Crystal  System  Theory  Remark  Result
Cu(111) slab, initially bare, with Cl surface coverage of 13.7 atoms per square nanometre  simulation cell with a 0.66 nm² cross-section parallel to the surface  r²SCAN+rVV10  a rebuilt layer, which a real surface needn't reach; from a provisional projection  avg. Cl-Cu ICOHP (added Cl bonded to 3 Cu, ≥1 of them over 0.6 Å above it) -1.37 eV; average Cl-Cu bond order (ICOBI) for added Cl bonded to 3 Cu (at least one of them more than 0.6 Å above the Cl) 0.18
a-Ga-Zn-O (cation ratio Ga:Zn = 5:1)  O atom (bonded to 1 Ga and 2 Zn; to 2 Ga and 1 Zn without the defect; 2.34 Å from the defect) at interstitial H (charge -1; as a hydroxyl; nearest metals Ga at 2.4 Å, Ga at 2.4 Å, Zn at 2.9 Å, Ga at 2.9 Å and Ga at 3.3 Å)  HSE06 on r²SCAN geometries  such values missed their lab check; a learned potential made the glass; metals trap two of the electrons, and in HSE06 such forms are almost never as stable as charge +1  nuclear quadrupole coupling constant C_Q of ¹⁷O 5.00 MHz